Q: What does DFT-r2SCAN give for LaPdGe2Si [I4mm] (-1% biaxial strain in the (100) plane) (remark: without LO-TO splitting)?
A: The highest Γ-point phonon frequency is 338 cm⁻¹.